First-principles data

- Sr2BeSb2 (Cmc2_1): HSE06 atomic volume 31.9 Å³/atom
- Hf2Zr2Se7Te (Pm): r²SCAN+rVV10 (remark: doubtful: it includes the strain energy of another functional's geometry) formation enthalpy -1.49 eV/atom
- BaMg3Se4 (Pm-3m): BLYP hole conductivity effective mass (directional harmonic mean) 0.339 mₑ
- Ta2AuZn (P4/mmm): PBEsol (remark: doubtful) phonon-limited basal-plane resistivity at 300 K 13.87 micro-ohm cm, electron mean free path (EMFP) at 300 K 7.883 nm
- Nb4TaC2N3 (P-6m2): r²SCAN+SOC calculated energy band gap 0.00 eV
- SrCO3 (R3m), +2% uniaxial strain along [1-100]: HSE06 calculated E_g^dir 6.486 eV, elastic strain energy 1.820 meV per atom, uniaxial stress (tension positive) 2.210 GPa
- W4Rh (I4/m): optB88-vdW atomic volume 15.9 Å³/atom
- NbWB2 (Pmc2_1): r2SCAN bulk resistivity at room temperature 20.5 micro-ohm cm